Simulation summary

We ran LAK on Al$_{3}$PAs$_{2}$ (I$\bar{4}$m2, No. 119) and found that its elastic constant C13 is 54.26 GPa, its elastic constant C33 is 126.0 GPa, its elastic constant C44 is 63.85 GPa, its Poisson's ratio (Hill average) is 0.232, its Vickers hardness (empirical estimate) is 7.646 GPa and its longitudinal speed of sound in a polycrystal is 6.725 km/s.
When Al$_{5}$InN$_{6}$ (aluminum indium nitride) (P4/mmm, No. 123) is calculated with DFT (PBEsol), the elastic constant C13 is 152.0 GPa, the elastic constant C33 is 376.4 GPa, the elastic constant C44 is 231.3 GPa, the Poisson's ratio (Hill average) is 0.200, the longitudinal speed of sound in a polycrystal is 9.659 km/s and the transverse speed of sound in a polycrystal is 5.915 km/s.